Calculated properties

optB86b-vdW gives a parallel bilayer of CdI2-type ZnBr2 on ZrSe2 midway between AbC AbC and AbC BcA stacking (site letters run upward, cations lowercase and anions uppercase, layers constrained to equal in-plane lattice constants) (remark: not checked against measurements) a change in electrostatic potential from the bottom vacuum to the top vacuum of 101.2 mV. rev-vdW-DF2 gives monolayer PtSSe on monolayer PtSe2, Se-Pt-S from the bottom, in the stacking halfway between AbC AbC and AbC BcA (site letters run upward, cations lowercase and anions uppercase, layers constrained to equal in-plane lattice constants) (remark: not checked against measurements) a change in electrostatic potential from the bottom vacuum to the top vacuum of -693.3 mV. optB86b-vdW predicts that HfSSe (Se/Hf/S, bottom to top) atop monolayer HfSe2, AbC AcB stacking (site letters run upward, cations lowercase and anions uppercase, layers constrained to equal in-plane lattice constants) (remark: not checked against measurements) has a change in electrostatic potential from the bottom vacuum to the top vacuum of 109.1 mV, a rigid-layer shear mode frequency of 12.6 cm-1 and a rigid-layer compressional mode frequency of 28.0 cm-1. HSE06-D3(BJ) on r2SCAN+rVV10 geometries gives R-type (parallel) bilayer GaSe with the stacking sequence AbbA BccB (with +2% biaxial strain applied, stacking notation starts at the bottom, capitals mark anions) (remark: not checked against measurements) a change in electrostatic potential from the bottom vacuum to the top vacuum of -12.9 mV. rev-vdW-DF2 predicts that ZrSSe (S/Zr/Se, bottom to top) atop monolayer ZrS2, AbC BaC stacking (site letters run upward, cations lowercase and anions uppercase, layers constrained to equal in-plane lattice constants) (remark: not checked against measurements) has a change in electrostatic potential from the bottom vacuum to the top vacuum of -49.5 mV, a rigid-layer shear mode frequency of 15.6 cm-1 and a rigid-layer compressional mode frequency of 37.7 cm-1. optB86b-vdW predicts that a bilayer of HfSSe (Se-Hf-S from the bottom) on HfSSe (S-Hf-Se from the bottom) in AbC AcB stacking (anion positions in capital letters, lowest atomic plane first) (remark: not checked against measurements) has a change in electrostatic potential from the bottom vacuum to the top vacuum of 82.9 mV, a rigid-layer shear mode frequency of 13.0 cm-1, a rigid-layer compressional mode frequency of 28.7 cm-1 and a change in average atomic-site electrostatic potential from the bottom layer to the top layer of 69.9 mV. HSE06-D3(BJ) on r2SCAN+rVV10 geometries gives a bilayer of GaSe-type GaInSe2 (Se-In-Ga-Se from the bottom) on SnSe2 in AbC BaaB stacking (sites lettered from the bottom, anions in capitals, strained to a common lattice) (remark: not checked against measurements) a change in electrostatic potential from the bottom vacuum to the top vacuum of 283.8 mV. HSE06-D3(BJ) on r2SCAN+rVV10 geometries predicts that an antiparallel bilayer of H-WTe2 on GaS in AbbA AcA stacking (sites lettered from the bottom, anions in capitals, strained to a common lattice) (remark: not checked against measurements) has a change in electrostatic potential from the bottom vacuum to the top vacuum of -22.8 mV. HSE06-D3(BJ) on r2SCAN+rVV10 geometries predicts that a bilayer of GaSe-type Ga2SeTe (Te-Ga-Ga-Se from the bottom) on SnSe2 in AbC CbbC stacking (site letters run upward, cations lowercase and anions uppercase, layers constrained to equal in-plane lattice constants) (remark: not checked against measurements) has a change in electrostatic potential from the bottom vacuum to the top vacuum of -282.6 mV. optB86b-vdW predicts that bilayer MgI2 stacked AbC AcB with one layer rotated in plane by 180° (anion positions in capital letters, lowest atomic plane first) (remark: not checked against measurements) has a change in electrostatic potential from the bottom vacuum to the top vacuum of 7.6 mV, a rigid-layer shear mode frequency of 12.8 cm-1, a rigid-layer compressional mode frequency of 25.9 cm-1 and a change in average atomic-site electrostatic potential from the bottom layer to the top layer of 6.7 mV. HSE06-D3(BJ) on r2SCAN+rVV10 geometries predicts that double-layer MoSSe with AbA BcB stacking order and Se-terminated outer surfaces (planes Se, Mo, S, S, Mo, Se) (with +4% biaxial strain applied, stacking notation starts at the bottom, capitals mark anions) (remark: not checked against measurements) has a change in electrostatic potential from the bottom vacuum to the top vacuum of -69.7 mV. HSE06-D3(BJ) on r2SCAN+rVV10 geometries gives an antiparallel bilayer of CdI2-type ZnBr2 in AbC AcB stacking (sites lettered from the bottom, anions in capitals) (remark: not checked against measurements) a change in electrostatic potential from the bottom vacuum to the top vacuum of 0.9 mV. HSE06-D3(BJ) on r2SCAN+rVV10 geometries predicts that a parallel bilayer of H-WTe2 on SnS2 midway between AbC AbA and AbC BcB stacking (site letters run upward, cations lowercase and anions uppercase, layers constrained to equal in-plane lattice constants) (remark: not checked against measurements; rough at this method's coarser settings) has a change in electrostatic potential from the bottom vacuum to the top vacuum of 46.4 mV. HSE06-D3(BJ) on r2SCAN+rVV10 geometries gives a bilayer of GaSe-type Ga2SSe (S-Ga-Ga-Se from the bottom) on HfS2 in AbC BaaB stacking (site letters run upward, cations lowercase and anions uppercase, layers constrained to equal in-plane lattice constants) (remark: not checked against measurements) a change in electrostatic potential from the bottom vacuum to the top vacuum of 175.2 mV. HSE06-D3(BJ) on r2SCAN+rVV10 geometries predicts that a bilayer of SnSSe (S-Sn-Se from the bottom) midway between AbC AbC and AbC BcA stacking (anion positions in capital letters, lowest atomic plane first) (remark: not checked against measurements) has a change in electrostatic potential from the bottom vacuum to the top vacuum of 609.8 mV. HSE06-D3(BJ) on r2SCAN+rVV10 geometries gives a bilayer of GaSe-type GaInS2 (S-Ga-In-S from the bottom) on SnS2 in AbC BaaB stacking (site letters run upward, cations lowercase and anions uppercase, layers constrained to equal in-plane lattice constants) (remark: not checked against measurements) a change in electrostatic potential from the bottom vacuum to the top vacuum of -456.3 mV. HSE06-D3(BJ) on r2SCAN+rVV10 geometries predicts that a parallel bilayer of GaSe-type InS on SnSe2 midway between AbC AbbA and AbC BccB stacking (site letters run upward, cations lowercase and anions uppercase, layers constrained to equal in-plane lattice constants) (remark: not checked against measurements) has a change in electrostatic potential from the bottom vacuum to the top vacuum of 1.6 mV. HSE06-D3(BJ) on r2SCAN+rVV10 geometries predicts that monolayer AlSe (GaSe type) on monolayer SnS2, antiparallel-stacked, AbC AccA (site letters run upward, cations lowercase and anions uppercase, layers constrained to equal in-plane lattice constants) (remark: not checked against measurements) has a change in electrostatic potential from the bottom vacuum to the top vacuum of 66.6 mV. HSE06-D3(BJ) on r2SCAN+rVV10 geometries gives a bilayer of boron phosphide on WSSe (Se-W-S from the bottom) in AbA Ac stacking (sites lettered from the bottom, anions in capitals, strained to a common lattice) (remark: not checked against measurements) a change in electrostatic potential from the bottom vacuum to the top vacuum of -688.1 mV. HSE06-D3(BJ) on r2SCAN+rVV10 geometries gives an antiparallel bilayer of MgBr2 on ZrSe2 midway between AbC AcB and AbC BaC stacking (sites lettered from the bottom, anions in capitals, strained to a common lattice) (remark: not checked against measurements) a change in electrostatic potential from the bottom vacuum to the top vacuum of 80.0 mV. r2SCAN+rVV10 gives a bilayer of BiTeBr (Te-Bi-Br from the bottom) in AbC AbC stacking (anion positions in capital letters, lowest atomic plane first) (remark: not checked against measurements) a change in electrostatic potential from the bottom vacuum to the top vacuum of -1599.0 mV and an electron transfer from the bottom layer to the top layer of -0.36 ×10¹² cm⁻². HSE06-D3(BJ) on r2SCAN+rVV10 geometries predicts that monolayer HfSSe on monolayer HfS2, S-Hf-Se from the bottom, in the stacking halfway between AbC AbC and AbC BcA (site letters run upward, cations lowercase and anions uppercase, layers constrained to equal in-plane lattice constants) (remark: not checked against measurements) has a change in electrostatic potential from the bottom vacuum to the top vacuum of -29.5 mV. optB86b-vdW predicts that monolayer SnSSe on monolayer PtSe2, Se-Sn-S from the bottom, in the stacking halfway between AbC AcB and AbC BaC (site letters run upward, cations lowercase and anions uppercase, layers constrained to equal in-plane lattice constants) (remark: not checked against measurements) has a change in electrostatic potential from the bottom vacuum to the top vacuum of -248.2 mV.